DFT results

r2SCAN + spin-orbit coupling predicts that Cu4Sn7S16 (R3m) has a SOC-induced valence-band spin splitting of 0.00 meV and an energy separation of the spin-split conduction bands of 0.00 meV. r2SCAN + spin-orbit coupling predicts that CaSn2Br6 (C2/m) has a SOC-induced valence-band spin splitting of 0.00 meV, a valence-band spin-splitting coefficient α of 0.00 eV Å, an energy separation of the spin-split conduction bands of 0.00 meV and a conduction-band spin-splitting constant α of 0.00 eV Å.